With PBEsol, we obtain for monoclinic Na2TiNi2S4 (C2/m) (remark: without LO-TO splitting) a highest optical phonon frequency at Γ of 353 cm^-1.
With PBEsol, we obtain for a (110)-oriented tetragonal MoMn2Ga surface (P4/mmm) (6.3 Å thick) (remark: doubtful) a DOS within ~0.2 eV of EF of 0.893 states/eV per atom, a spin polarisation in the vicinity of the Fermi level of -51.04 % and a maximum atom-resolved spin moment of 1.937 μ_B.
With HSE06, we obtain for a (110)-oriented tetragonal RhPt5 surface (P4/mmm) (3.9 Å thick) a calculated E_gap of 0.00 eV.
With BEEF-vdW, we obtain for monoclinic Y4GeBiTe2 (P2/m) an average volume per atom of 29.5 Å³/atom.
With LDA, we obtain for monoclinic KV2Br5Cl (Cm) (remark: doubtful: it includes the strain energy of another functional's geometry) a formation energy referenced to the P-31m phases of KV2Cl6 and KV2Br6 of -0.438 meV per atom.
With HSE06, we obtain for Ge substituting for Sb (site 2 of 4) in a sheet of In2Sb4Se4Te5 (1 in 8) (remark: doubtful: the cells may differ in a second way, such as a distortion that only some of them made, so their differences needn't come from the stated change) a work function Φ of 5.26 eV.
Calculations on the (100) surface of BaCaCuO3 (C2/m) (18.6 Å film) with PBEsol yield a DOS within ~0.2 eV of EF of 0.114 states/eV per atom.
Calculations on a neutral V_Pd center (site 4 of 5) in tetragonal Pd14InSb (P4/mmm) (32 atoms per supercell, pure elements as reference) with BEEF-vdW (remark: doubtful: it includes the strain energy of another functional's geometry) yield a formation energy E_f of 1.20 eV.
With HSE06, we obtain for a (100)-oriented monoclinic Cu2InAlS2Se2 surface (C2) (5.5 Å thick) a surface energy per unit area of 0.78 J m-2.
With WC, we obtain for an Al_Zn center in tetragonal Rb2ZnGeSe4 (I-42m) (on 1 of 4 sublattice sites) a calculated maximum gap around the Fermi energy of 1.496 eV and a calculated E_LUMO − E_HOMO of 0.000 eV.
Calculations on a (010)-oriented monoclinic ordered InAs0.4Sb0.6 surface (Cm) (9.0 Å thick) with HSE06 (remark: doubtful: it includes the strain energy of another functional's geometry) yield a surface energy per unit area of 0.43 J m-2.
Calculations on an O_N center (next to 3 Hf and 3 Sc) in rhombohedral Sc5Hf3N8 (R-3m) (on 1 of 16 sublattice sites) with PBEsol yield a substitution energy of -1.57 eV.
Calculations on the (11-20) surface of Li6AsSb (P-6m2) (4.5 Å film) with PBEsol yield a surface energy per unit area of 0.53 J m-2.
With LDA, we obtain for a N_As center in chalcopyrite CdGeAs2 (I-42d) (on 1 of 16 sublattice sites) (remark: doubtful: it includes the strain energy of another functional's geometry) a substitution energy of 0.59 eV.
With PBEsol, we obtain for cubic U4Pd3PtAu16 (P-43m) a crystallographic density Dx of 17.20 g cm⁻³, a mean nearest-neighbour (NN) spacing of 2.845 Å, a lattice parameter a of 7.640 Å, an average distance d_avg from Pd to the 16 nearest atoms of 3.202 Å and an average distance d_avg from Pt to the 16 nearest atoms of 3.201 Å.
With HSE12s, we obtain for a (10-10)-oriented hexagonal WCoGe surface (P-62m) (10.4 Å thick) (remark: doubtful: it includes the strain energy of another functional's geometry) a surface energy per unit area of 2.40 J m-2.